| Crystal | Case | Theory | Remark | Core-level Si 2p binding energy (from the valence band maximum of rutile SnO2, calibrated to one measured line) [eV] |
|---|---|---|---|---|
| amorphous SiO₂/rutile SnO₂(101) interface | mean line of the regular Si atoms inside the amorphous SiO2 in a stack | HSE06 ΔSCF | one small model of the interface | 99.75 |